Calculated properties

As1 N1 Ti2 in P63/mmc, neutral arsenic vacancy, 32 atoms/cell
functional: HSE06
near-Fermi-level density of states (DOS, window half-width ≈ 0.4 eV): 0.321 states/eV per atom